First-principles data

DD-RSH-CAM with spin-orbit coupling gives chalcopyrite cadmium silicon arsenide in I4̄2d, no. 122 a theoretical band gap of 1.46 eV. Experiment gives it a band gap of 1.6 eV.